With r2SCAN, we obtain for Cu4Pb3Ge in I4/mmm a net magnetic moment of 0.00 μB/atom.
Calculations on PtSnSb2 in Immm with r2SCAN+rVV10 yield a net magnetic moment of 0.00 μB/atom.
With r2SCAN, we obtain for Ti2TlC in P4/nmm a net magnetic moment of 0.00 μB/atom.
With PBE0, we obtain for RbLuZnF6 in Imma a net magnetic moment of 0.00 μB/atom.
Calculations on ZrNbMoO6(AsO4) in P42 with r2SCAN+rVV10 yield a net magnetic moment of 0.00 μB/atom.
Calculations on ScIn7N8 in P3m1 with r2SCAN+rVV10 yield a net magnetic moment of 0.00 μB/atom.
With HSE06, we obtain for ScWB4 in Pbam a net magnetic moment of 0.00 μB/atom.
With r2SCAN, we obtain for LuYO3 in P63cm a net magnetic moment of 0.00 μB/atom.